Calculated properties

| formula | case | functional | remark | result |
|---|---|---|---|---|
| Cp2MoH2(ads) → CpMoH2(ads) + Cp(ads) on Mo(110) with 4.6 H/nm² preadsorbed | 1.75 nm² cell | harmonic transition-state theory on optB88-vdW//rev-vdW-DF2 | the same calculation in rev-vdW-DF2 missed its lab check on clean surfaces' barriers; an adsorbate's ring lies on the surface, and has nearly left its metal; may be too fast, as any rise to the separated fragments isn't counted | log10 of the forward rate constant in s⁻¹ (200 °C) 10.6; log10 of the forward rate constant in s⁻¹ (300 °C) 11.0; log10 of the forward rate constant in s⁻¹ (400 °C) 11.3 |
| HCOOH adsorbed on Rh(211) precovered with 1.7 acac per nm² | 1.78 nm² cell, acac: acetylacetonate | optB88-vdW//rev-vdW-DF2 | the same calculation in rev-vdW-DF2 missed its lab check on clean surfaces | adsorption energy (negative if bound) -1.01 eV |